Computed values

At the r²SCAN+D3(BJ) level, an ultrathin sheet of VSnPtSe6 in Cm (1-layer slab) shows a cleavage energy of 0.4 J/m².